crystal	system	method	remark	initial-state indium 1s core-electron binding energy minus its mean value in the film without defects [eV]	defect-induced initial-state shift in the In 1s binding energy of the same atom [eV]
amorphous InGaZnO4 (cooled at 270 K/ps)	In atom (bonded to 5 O; 3.19 Å from the defect) at interstitial H (charge -1; as a hydroxyl; nearest metals Zn at 2.5 Å, In at 2.5 Å, In at 2.7 Å, Zn at 2.7 Å and Zn at 2.8 Å)	r²SCAN	not checked against measurements; a learned potential made the glass; the structure isn't a minimum in HSE06; it may ionize in a larger cell; metals trap two of the electrons, and in HSE06 such forms are almost never as stable as charge +1; includes a lasting rearrangement of the glass; without the cell's charged background, about 0.2 eV higher per unit of positive charge; with the core hole its sign may differ	-0.55	-0.25